First-principles data

Task: estimate the SOGGA result for ordered Mo0.5W0.5O2 (P4/mmm) (remark: doubtful: the cell and its end members may not have kept one structure).
Answer: ΔE_mix vs. Fm-3m MoO2 and Fm-3m WO2 -15.76 meV/atom